First-principles data

Within r2SCAN+rVV10, the (110) facet of MgPtNiAl (space group F-43m, #216) (17.0 Å film) is found to have a surface energy σ of 1.59 J/m2.
The (010) surface of Zn3SSe2 (space group Cc) (17.6 Å film) was studied in r²SCAN, where its surface energy σ equals 0.48 J/m2.
Within HISS, the (110) facet of Tl2Cu2GeTe4 (space group Fmm2, #42) (16.5 Å film) (remark: doubtful: it includes the strain energy of another functional's geometry) is found to have a surface energy σ of 0.14 J/m2.
The (010) facet of Ti2CoNiSi2 (space group Pmc21, #26) (20.7 Å film) was studied in r2SCAN+rVV10, where its surface energy σ equals 3.03 J/m2.
Within DFT-LDA, the (11-20) facet of Ba2IrNiZn6 (space group R-3m, #166) (9.9 Å film) (remark: doubtful: it includes the strain energy of another functional's geometry) is found to have a surface energy σ of 1.41 J/m2.
The (100) facet of KNa2P (space group Pmmn, #59) (14.7 Å film) was studied in HSE, where its surface energy σ equals 0.46 J/m2.
Within DFT-LDA, the (10-10) facet of LiTiTe2 (space group P-3m1, #164) (10.1 Å film) (remark: doubtful: it includes the strain energy of another functional's geometry) is found to have a surface energy σ of 0.56 J/m2.
Within MS-B86bl, the (100) facet of Ir2Pt (space group I4/mmm, #139) (5.5 Å film) (remark: doubtful: it includes the strain energy of another functional's geometry) is found to have a surface energy σ of 2.82 J/m2.
Within GGA-PBEsol, the (11-20) surface of BaTiH4 (space group R-3m) (8.6 Å film) is found to have a surface energy σ of 0.01 J/m2.
Within r²SCAN, the (010) facet of BiGaSe3 (space group P21/m, #11) (7.8 Å film) (remark: doubtful: it includes the strain energy of another functional's geometry) is found to have a surface energy σ of 0.26 J/m2.
Within MS0, the (10-10) surface of Nb2RhAl3 (space group P63/mmc) (13.5 Å film) (remark: doubtful: it includes the strain energy of another functional's geometry) is found to have a surface energy σ of 1.99 J/m2.
Within r²SCAN, the (10-10) surface of Na3Ba3AsSb2 (space group P-62m) (14.4 Å film) is found to have a surface energy σ of 0.62 J/m2.
Within r²SCAN, the (010) facet of Sc2PtPdGa4 (space group Amm2, #38) (10.6 Å film) is found to have a surface energy σ of 1.59 J/m2.
Within r2SCAN+rVV10+SOC, the (100) facet of Ag2SnS2Te (space group Cmc21, #36) (12.3 Å film) (remark: doubtful: it includes the strain energy of another functional's geometry) is found to have a surface energy σ of 0.30 J/m2.
The (110) facet of ZrAuZn2 (space group Fm-3m, #225) (9.0 Å film) was studied in TM (remark: doubtful: it includes the strain energy of another functional's geometry), where its surface energy σ equals 1.55 J/m2.
Within GGA-PBEsol, the (10-10) facet of Ba2Ag (space group P-3m1, #164) (16.4 Å film) is found to have a surface energy σ of 0.43 J/m2.